Simulation summary

* tetragonal Mg4Rh3Zn (No. 139): DFT-r2SCAN volume per atom 15 Å^3/atom